DFT (r2SCAN) gives bcc Mo symmetric tilt Σ9 (221)/[11̄0] GB with Ga solute (Mo substitutional site, 2.3 Å off the boundary plane, 1 solute/0.89 nm²) (remark: this method missed its lab check) a solute binding energy relative to a substitutional site in bulk Mo, negative if bound of -0.40 eV.

DFT (r2SCAN) predicts that Zr segregated to the coincidence interface between Mo(110) and TiN(001) (substitutional at the Mo site under greatest compression, 0.84 nm² per solute, 12:10 supercell matching, rotation 26.2°, in-plane strain in TiN of -1.9% and -4.1%) (remark: not checked against measurements; an idealized interface, with no sites tried inside the TiN) has a solute binding energy relative to a substitutional site in bulk Mo, negative if bound of 0.29 eV.